DFT results

## AuSbTe (C2/m), (100)-oriented surface
r2SCAN+rVV10 results
remark: on (100), nearest to Sb and Te
dissociative adsorption barrier of gas-phase H2 with the functional used in this calculation: 1.52 eV
activation energy for H2* dissociation (this run's DFT functional): 1.59 eV
saddle-point energy for dissociating H2 with the trial's exchange-correlation functional: 1.52 eV